With PBEsol, we obtain for Mg4IrNiIn2 (P-6m2) (remark: without LO-TO splitting) an ω_max(Γ) of 302 cm-1.
Calculations on the silver copper chloride AgCu2Cl4 (P-42m) (under an applied pressure of 4 GPa) with GFN1-xTB (tight binding) yield a mean atomic volume of 21.8 Å3/atom.